We ran PBEsol ΔSCF on r2SCAN+rVV10 geometries on a C atom (in C5CrO5; bonded to O and Cr; C-O 1.14 Å, C-Cr 1.93 Å; one of 4 alike) of the adsorbed product of the step Cr(CO)6 → Cr(CO)5* + CO on surface-hydroxylated m-HfO2(-111) (2.3 OH_t and 2.3 OH_br per nm²) (areal coverage of 0.76 per square nanometer) (remark: its lab check passed, but had no case like this; the product may have lower forms; less sure, as electrons probably drifted into a level that the hole pulls down) and found that its C 1s BE (vs. E_vac of the adsorbate-free surface, one-point calibration to experiment) is 292.32 eV.
We ran r2SCAN ΔSCF on r2SCAN+rVV10 geometries on a C atom (in C5H7O2, which has no bond to the surface; bonded to H and 2 C) of reacted acetylacetone (enol) (split into C5H7O2 (with no bond to the surface) and H (on N)) on β-Si3N4(10-10) with 4.5 NH2 and 4.5 NH per nm² (coverage 0.76 per nm²) (remark: its lab check passed, but had no case like this; other products may be lower) and found that its C 1s BE (vs. E_vac of the adsorbate-free surface, one-point calibration to experiment) is 288.08 eV.
When a C atom (bonded to H, O and 2 C) of intact adsorbed AlMe2(OiPr) on low-quartz SiO2(0001), bare, siloxane-terminated (areal coverage of 0.70 per square nanometer) is calculated with PBEsol ΔSCF on r2SCAN+rVV10 geometries (remark: its lab check passed, but had no case like this), the C 1s BE (vs. E_vac of the adsorbate-free surface, one-point calibration to experiment) is 292.24 eV.
When a C atom (in C7H11NZr; bonded to H, 2 C and Zr; one of 5 alike) of the adsorbed product of the step O-H* + O-Zr(C5H5)(NMe2)2* → (O)2Zr(C5H5)(NMe2)* + HNMe2 (earlier: ZrCp(NMe2)3 binds at O-H and loses NMe2 as HNMe2) on surface-hydroxylated (0001) α-Al2O3 (areal density of bridging OH = 15.3 nm⁻²) (areal coverage of 0.73 per square nanometer) is calculated with HSE06 ΔSCF on r2SCAN+rVV10 geometries (remark: its lab check passed, but had no case like this; the product may have lower forms), the C 1s BE (vs. E_vac of the adsorbate-free surface, one-point calibration to experiment) is 288.58 eV.
When a C atom (in CH3; bonded to 3 H, and to 3 Cu of the surface) of the adsorbed product of the step NMe2* → NMe* + CH3* (earlier: NMe2 is adsorbed alone) on pristine copper (111) substrate (areal coverage of 1.14 per square nanometer) is calculated with PBEsol ΔSCF on r2SCAN+rVV10 geometries (remark: its lab check passed, but had no case like this; the product may have lower forms), the binding energy of the C 1s photoemission line (zero at the Fermi level, calibrated using one measured line) is 283.83 eV.
We ran r2SCAN ΔSCF on r2SCAN+rVV10 geometries on a C atom (in C11H19O2; bonded to H and 2 C) of reacted 2,2,6,6-tetramethyl-3,5-heptanedione (enol) (split into C11H19O2 (on Zr) and H (on O)) on hydroxylated monoclinic ZrO2(-111), with 4.5 bridging OH per nm² (coverage 0.56 per nm²) (remark: its lab check passed, but had no case like this; other products may be lower) and found that its C 1s BE (vs. E_vac of the adsorbate-free surface, one-point calibration to experiment) is 288.92 eV.
When a C atom (bonded to 3 H and Pt; one of 3 alike) of intact adsorbed Pt(MeCp)Me3 on p(2×2) asymmetric-dimer reconstruction of clean Ge(100) (areal coverage of 0.78 per square nanometer) is calculated with r2SCAN ΔSCF on r2SCAN+rVV10 geometries (remark: its lab check passed, but had no case like this; partly dissociated, with a bond stretched by over 18%; at best metastable, as a reacted form is lower), the C 1s BE (vs. E_vac of the adsorbate-free surface, one-point calibration to experiment) is 288.12 eV.
When a C atom (in C5H2F6O2; bonded to O and 2 C, and to Si of the surface) of reacted hexafluoroacetylacetone (enol) (inserted into a surface Si-Si bond) on Si(100)-(2×1), with one NH2 and one H on each dimer, and every NH2 on the same side of the row (coverage 0.85 per nm²) is calculated with HSE06 ΔSCF on r2SCAN+rVV10 geometries (remark: its lab check passed, but had no case like this; other products may be lower), the C 1s BE (vs. E_vac of the adsorbate-free surface, one-point calibration to experiment) is 291.19 eV.
We ran RPBE ΔSCF on r2SCAN+rVV10 geometries on a C atom (in C11H19O2; bonded to 4 C; one of 2 alike) of reacted 2,2,6,6-tetramethyl-3,5-heptanedione (enol) (split into C11H19O2 (on Mo) and H (on O)) on Mo(110), with half a layer of O in threefold hollows (2×1) (coverage 0.55 per nm²) (remark: its lab check passed, but had no case like this; other products may be lower) and found that its binding energy of the C 1s photoemission line (zero at the Fermi level, calibrated using one measured line) is 285.50 eV.
We ran HSE06 ΔSCF on r2SCAN+rVV10 geometries on a C atom (bonded to 3 H and C; one of 2 alike) of intact adsorbed Ru(EtCp)2 on clean AlN(10-10) surface (areal coverage of 0.59 per square nanometer) (remark: its lab check passed, but had no case like this; partly dissociated, with a bond stretched by over 18%) and found that its C 1s BE (vs. E_vac of the adsorbate-free surface, one-point calibration to experiment) is 290.29 eV.
We ran PBEsol ΔSCF on r2SCAN+rVV10 geometries on a C atom (bonded to O and Co, and to 3 Ru of the surface; one of 3 alike) of intact adsorbed Co(CO)3(NO) on Ru(0001) slab with an ordered (2×2) overlayer of O adatoms in threefold hcp positions (¼ monolayer) (areal coverage of 0.99 per square nanometer) (remark: its lab check passed, but had no case like this) and found that its binding energy of the C 1s photoemission line (zero at the Fermi level, calibrated using one measured line) is 285.61 eV.
We ran r2SCAN ΔSCF on r2SCAN+rVV10 geometries on a C atom (bonded to H and 2 C, and to W of the surface; C-C 1.44 to 1.47 Å, C-surface W 2.19 Å; one of 2 alike) of intact adsorbed benzaldehyde on pristine tungsten (110) substrate (areal coverage of 0.88 per square nanometer) (remark: its lab check passed, but had no case like this) and found that its binding energy of the C 1s photoemission line (zero at the Fermi level, calibrated using one measured line) is 283.89 eV.